Q: What does r²SCAN give for PtCoBr6 (space group No. 12) (spin-polarized, FM) (remark: doubtful: it includes the strain energy of another functional's geometry)?
A: The E_f is -0.59 eV per atom.

Task: estimate the HSE06 result for ZrNiAl-type AlPdGd.
Answer: computed Eg 0.00 eV

Task: estimate the PBEsol result for Pt3Cu2Al (space group Cmmm).
Answer: E_f -0.53 eV per atom

Task: estimate the LDA result for NbRb3Se3Te (space group No. 8) (ordering with Cm symmetry, 53% of pairs unlike).
Answer: computed Eg 1.69 eV

Q: What does EAM (force field) give for Ti2W3Ta3 (space group No. 71)?
A: The volume is 17.1 Å³/atom.

Task: estimate the AM05 result for ZnCaSr4 (space group No. 123) (-1.2% biaxial strain parallel to (001)).
Answer: density of states within about 0.2 eV of the Fermi energy 0.905 states/eV per atom

Task: estimate the r²SCAN result for In2AsSb (space group No. 129) (initial space group Pmmn).
Answer: theoretical density 6.579 g/cm³, average distance from each atom to its closest neighbor 2.802 Å, unit-cell parameter a 5.742 Å, cell parameter along the c axis 6.527 Å and d_min(In–any atom) 2.890 Å

Task: estimate the rev-vdW-DF2 result for Sn2MoZr2Se10 (space group No. 156).
Answer: density of states within about 0.4 eV of the Fermi energy 0.306 states/eV per atom

Q: What does LDA give for MoSe2 (space group Pa-3)?
A: The density of states within about 0.4 eV of the Fermi energy is 1.019 states/eV per atom, the DOS spin polarization near EF is -1.06 % and the largest local magnetic moment (spin contribution) is 0.832 Bohr magnetons.

Q: What does rVV10 give for C20H14N2O8 (space group No. 2) (at 2 GPa)?
A: The lowest ω_opt(Γ) (< 0 if imaginary) is 53.31 cm^-1.

Q: What does r²SCAN give for cubic Laves phase Co2Y (space group No. 227)?
A: The magnetization M is 0.64 μ_B/atom.
Experimentally, Co2Y (amorphous) has a saturation moment per atom of 1.07 μB (approximate, moment per Co atom).

Task: estimate the GW (G₀W₀@HSE06) result for La2Na2SbCl5 (space group No. 139) (at 1 GPa).
Answer: computed minimum direct band gap 0.576 eV